| crystal | system | theory | remark | transition level above valence band of amorphous InGaZnO4 (+1/0) [eV] |
|---|---|---|---|---|
| a-SiO2/a-InGaZnO4 interface with a nearby oxygen vacancy | 3.2 Å into the amorphous SiO2 from interface 1, at a site bonded to 2 Si | HISS | one site in one model; a metastable level in HSE06; the same calculation in HSE06 missed its lab check | 1.59 |